HSE06@PBE gives CsCl-type RbCl (-2.4% (110) biaxial strain) a calculated VBM–CBM gap of 6.52 eV. When unstrained RbCl (NaCl structure, Fm-3m) is measured, the band gap is 8.5 eV.